Calculated properties

According to PBEsol, a (110) slab of HoPO4 (about 10 Å thick, with Se for the outermost O) has a magnetic moment per atom of 0.61 μ_B/atom.

According to HSE06, the (110) surface of V2Cr2GaSe8 (Imm2) (15.1 Å film) has a magnetic moment per atom of 0.69 μ_B/atom.

At the LDA level, the (11-20) surface of Co3Ag3Cu (R3m) (6.7 Å film) shows a magnetic moment per atom of 0.73 μ_B/atom.

At the r2SCAN+rVV10 level, monoclinic Co2RhPd12 (C2/m) (remark: doubtful: the cells may be in different spin or electronic states, so their differences needn't come from the stated change) shows a magnetic moment per atom of 0.64 μ_B/atom.

At the r2SCAN level, Mn2IrCo2CuAl2 (P-4m2) shows a magnetic moment per atom of 1.23 μ_B/atom.

At the PBEsol+SOC level, the (001) surface of Ni2PtF8 (C2/m) (4.2 Å film) (remark: not the ground state) shows a magnetic moment per atom of 0.36 μ_B/atom.

At the HSE06 level, triclinic Co4Rh2Ni5 (P1) shows a magnetic moment per atom of 1.26 μ_B/atom.

According to r2SCAN, the (1 1 0) facet of tetragonal Fe4CoGa (P4/mmm) (8.1 Å film) has a magnetic moment per atom of 2.09 μ_B/atom.

At the LDA level, RhMoO5 (Pmma) shows a magnetic moment per atom of 0.00 μ_B/atom.

At the PBEsol level, the (1 1 0) facet of MnCu2Al Heusler alloy (Fm-3m) (4.1 Å film) shows a magnetic moment per atom of 1.03 μ_B/atom.

At the r2SCAN level, L12 USn3 (remark: not the ground state; doubtful) shows a magnetic moment per atom of 0.53 μ_B/atom.

According to r2SCAN, a (101) film of Mn2Co4Ga2C (about 8 Å thick (on the ordered crystal's own axes), with Fe for the outermost Co) has a magnetic moment per atom of 1.51 μ_B/atom.

According to vdW-DF, the (1 0 0) facet of tetragonal Mn2CrCGe (I4/mcm) (10.4 Å film) has a magnetic moment per atom of 1.02 μ_B/atom.

At the HSE06 level, the (1 1 0) facet of tetragonal K2CuO2 (I4/mmm) (10.9 Å film) shows a magnetic moment per atom of 0.20 μ_B/atom.

According to mBEEF, Ti6WCo5 (Immm) has a magnetic moment per atom of 0.28 μ_B/atom.

At the HSE06 level, the (1 1 0) facet of tetragonal MnFe2Co3 (P4/mmm) (8.0 Å film) shows a magnetic moment per atom of 2.59 μ_B/atom.

According to LDA, the (1 0 0) facet of monoclinic Fe8Co2Si (C2/m) (13.7 Å film) has a magnetic moment per atom of 2.00 μ_B/atom.

At the HISS level, tetragonal CaCo4In6 (I-42m) shows a magnetic moment per atom of 0.60 μ_B/atom.

According to r2SCAN, the (1 1 0) facet of L21 TaCo2Ga (6.2 Å film) has a magnetic moment per atom of 0.25 μ_B/atom.

According to EV93, the (1 1 0) facet of tetragonal VMn2Zn (P4/mmm) (8.2 Å film) (remark: doubtful) has a magnetic moment per atom of 0.96 μ_B/atom.

At the r2SCAN+rVV10 level, the (010) surface of Ca2Fe2Ge2N (C2/m) (5.9 Å film) shows a magnetic moment per atom of 0.67 μ_B/atom.

At the r2SCAN level, the (100) surface of UPAs (P4/nmm) (7.6 Å film) shows a magnetic moment per atom of 0.47 μ_B/atom.

At the r2SCAN+rVV10 level, the (1 1 0) facet of cubic Mn2FeSn (F-43m) (4.2 Å film) shows a magnetic moment per atom of 2.77 μ_B/atom.

According to HSE06, the (11-20) facet of rhombohedral NiAgCu2 (R-3m) (5.2 Å film) has a magnetic moment per atom of 0.23 μ_B/atom.